| Formula | Space group | System | Method | Remark | Theoretical band gap at a rigid opening of 2.2 Å [eV] |
|---|---|---|---|---|---|
| silicon | Fd-3m, cubic | brittle cleavage along a (110) sheet of Ge solutes occupying Si lattice sites, 1.19 Ge per nm² or 1 per 4 primitive cells of the plane, neutral cell, cut between atomic planes 1.92 Å apart | r2SCAN | on a k-mesh that may miss the band edges | 0.00 |